Sr-Cu-Al compound SrCu$_2$Al (C2/m)
functional: r2SCAN+D3(BJ)-ATM
remark: doubtful: the k-mesh, or the interpolation on it, may be too coarse
electronic DOS in a window of about ±0.4 eV centered on the Fermi energy: 0.498 states/eV per atom